Calculated properties

At the DD-RSH-CAM level, the Cl interstitial (Cl_i) in ordered ZnSe0.25S0.75 [P-43m] (chemically ordered alloy) shows a distance from the Cl atom to its nearest neighbour, Zn (charge -1) of 2.34 Å.